{"compound": "a-InGaZnO₄ obtained at a quenching rate of 270 K ps⁻¹", "system": "O atom (bonded to 1 In, 1 Ga and 1 Zn; 2.76 Å from the defect) at an O vacancy holding one H (charge -1; as H on metal; the missing O was bonded to 2 In and 1 Ga; nearest metals Zn at 1.5 Å, In at 1.9 Å, Zn at 2.1 Å, Zn at 2.6 Å and Ga at 3.0 Å)", "method": "r²SCAN", "remark": "not checked against measurements; a learned potential made the glass; metals trap two of the electrons, and in HSE06 such forms are almost never as stable as charge +1; includes a lasting rearrangement of the glass; without the cell's charged background, about 0.2 eV higher per unit of positive charge; with the core hole its sign may differ", "O 1s XPS binding energy shift (initial-state approximation) referenced to the mean of all O sites in the defect-free film [eV]": 0.07, "initial-state contribution to the O 1s binding energy shift, referenced to the same atom with no defect present [eV]": -0.18}